Simulation summary

Compound & Symmetry & Case & Functional & DOS near E$_F$ (about ±0.4 eV) [states/eV per atom] \\
\hline
Ti$_3$Bi & C2/c & Hf dopant on a Ti site (10-fold site), 1 of 24 replaced & DFT (PBEsol) & 1.068 \\
IrGe2 & Fm-3m & - & rev-vdW-DF2 & 0.442 \\